Calculated properties

compound & symmetry & system & method & remark & result \\
\hline
CuNbMo$_{14}$ & No. 65 & P = 4 GPa & r2SCAN meta-GGA & - & mean density of states in a window of roughly ±0.4 eV centred on E$_F$ 0.620 states/eV per atom \\
Pd$_6$CuAuIn$_2$ & No. 2 & biaxially strained by -1.6% in the (001) plane & HSE06 hybrid DFT & - & mean density of states in a window of roughly ±0.4 eV centred on E$_F$ 0.266 states/eV per atom; strain energy 7.416 meV/atom; mean in-plane stress σ$_∥$ (positive = tensile) -4.875 GPa \\
ordered La$_2$GeS$_{0.5}$Se$_{0.5}$ & No. 74 & ordered Imma structure with 62% unlike-atom pairs & HSE06 hybrid DFT & doubtful & mean density of states in a window of roughly ±0.4 eV centred on E$_F$ 0.232 states/eV per atom \\
RuCo$_2$IrRh$_2$Al$_6$ & No. 25 & ordered Pmm2 structure with 33% unlike-atom pairs & HSEsol & - & mean density of states in a window of roughly ±0.4 eV centred on E$_F$ 0.139 states/eV per atom \\
NbTe$_2$ (niobium ditelluride) & No. 194 & biaxially strained by -1% in the (0001) plane & rev-vdW-DF2 & - & mean density of states in a window of roughly ±0.4 eV centred on E$_F$ 0.662 states/eV per atom; strain energy 2.312 meV/atom; mean in-plane stress σ$_∥$ (positive = tensile) -1.316 GPa \\
Ta4Pd4AgAu3 & C2 & - & DFT (PBEsol) & - & mean density of states in a window of roughly ±0.4 eV centred on E$_F$ 0.474 states/eV per atom \\
Ru$_6$Sn$_5$P & No. 71 & - & HSE06 hybrid DFT & - & mean density of states in a window of roughly ±0.4 eV centred on E$_F$ 0.360 states/eV per atom \\
FeZn$_6$ & No. 225 & spins antiparallel between neighbouring (111) planes & MS-B86bl & - & mean density of states in a window of roughly ±0.4 eV centred on E$_F$ 0.362 states/eV per atom; highest spin moment of any atom 1.940 Bohr magnetons \\
LaOsAl4 & Pmma & - & BEEF-vdW & - & mean density of states in a window of roughly ±0.4 eV centred on E$_F$ 0.428 states/eV per atom \\
AuCu2GeTe4 & Ama2 & - & r2SCAN meta-GGA & - & mean density of states in a window of roughly ±0.4 eV centred on E$_F$ 0.400 states/eV per atom; energy per atom referenced to the I-42m atomic arrangement 8.238 meV/atom \\
NbWIr$_6$ & No. 164 & - & r2SCAN meta-GGA & - & mean density of states in a window of roughly ±0.4 eV centred on E$_F$ 0.454 states/eV per atom \\
ordered In$_{2.5}$Ga$_{0.5}$Te$_4$ & No. 82 & P = 2 GPa & DFT (PBEsol) & - & mean density of states in a window of roughly ±0.4 eV centred on E$_F$ 0.265 states/eV per atom \\
Ti2Nb2WRu3 & P4/mmm & - & DFT (PBEsol) & - & mean density of states in a window of roughly ±0.4 eV centred on E$_F$ 0.852 states/eV per atom; E − E(P4mm order, 17% unlike pairs) 67.11 meV/atom \\
ReNi$_5$Al & No. 123 & in the MnNi$_5$Al lattice & TM & - & mean density of states in a window of roughly ±0.4 eV centred on E$_F$ 0.881 states/eV per atom \\
Ir$_7$NiGe$_4$ & No. 12 & - & HSE06 hybrid DFT & - & mean density of states in a window of roughly ±0.4 eV centred on E$_F$ 0.382 states/eV per atom \\
TaNb$_2$WTe$_8$ & No. 187 & - & MS2 & - & mean density of states in a window of roughly ±0.4 eV centred on E$_F$ 0.613 states/eV per atom \\
CrMoPt2Ni12 & Cmmm & +4.5% shear strain between [001] and [010] & optB88-vdW & - & mean density of states in a window of roughly ±0.4 eV centred on E$_F$ 1.392 states/eV per atom; spin polarisation of the electronic states near the Fermi level 13.98 %; highest spin moment of any atom 1.627 Bohr magnetons \\
Ru$_5$Co$_2$ & No. 12 & spiral order, spins rotating in 120° steps & r2SCAN meta-GGA & - & mean density of states in a window of roughly ±0.4 eV centred on E$_F$ 1.185 states/eV per atom; highest spin moment of any atom 1.857 Bohr magnetons \\
UWB$_4$ & No. 65 & - & DFT (PBEsol) & - & mean density of states in a window of roughly ±0.4 eV centred on E$_F$ 0.806 states/eV per atom; spin polarisation of the electronic states near the Fermi level 12.54 % \\
In5AlN3As3 & P3m1 & +1.5% shear strain between [0001] and [11-20] & DFT (PBEsol) & - & mean density of states in a window of roughly ±0.4 eV centred on E$_F$ 0.112 states/eV per atom; strain energy 0.340 meV/atom; τ 0.363 GPa \\
MgAgZn$_2$Te$_4$ & No. 40 & in the MgAgZn$_2$Se$_4$ lattice & r²SCAN+SOC & - & mean density of states in a window of roughly ±0.4 eV centred on E$_F$ 0.267 states/eV per atom \\
Nb3Hf2Ta3C8 & P2/m & - & r2SCAN meta-GGA & - & mean density of states in a window of roughly ±0.4 eV centred on E$_F$ 0.302 states/eV per atom; G$_H$ 223.5 GPa; Young's modulus (Voigt–Reuss–Hill average) 539.0 GPa; ν$_{VRH}$ 0.206; aggregate compressional wave velocity V$_P$ 7.229 km s⁻¹; S-wave velocity of the polycrystalline material 4.400 km s⁻¹ \\
Ba$_3$SrFe$_2$S$_9$ & No. 156 & - & DFT (PBEsol) & not the ground state & mean density of states in a window of roughly ±0.4 eV centred on E$_F$ 0.826 states/eV per atom; highest spin moment of any atom 2.015 Bohr magnetons \\
Si$_4$CSn$_2$Ge & No. 1 & - & r2SCAN meta-GGA & - & mean density of states in a window of roughly ±0.4 eV centred on E$_F$ 0.253 states/eV per atom; E − E(Cm order, 100% unlike pairs) -62.80 meV/atom \\